{"compound": "Ge(001)-(2×1), bare except at the reaction site", "system": "reaction SiH2Cl* → SiHCl* + H* (decomposition of an adsorbed fragment; the group's H moves to a surface Ge atom that is bonded to its site, and its Si atom bonds to a surface Ge atom that is bonded to its site) at neighbouring atoms of two dimers in one row (Ge-SiH2Cl and Ge-Cl), 2.56 nm² surface cell", "method": "r2SCAN+rVV10", "R(H-Ge) in the transition-state geometry, new bond [Å]": 1.60, "R(Si-Ge) in the transition-state geometry, new bond [Å]": 2.55, "d(Si–H) at the TS (bond cleaved) [Å]": 2.20, "lower bound on ν‡ (imaginary mode, absolute value) [cm^-1]": 220}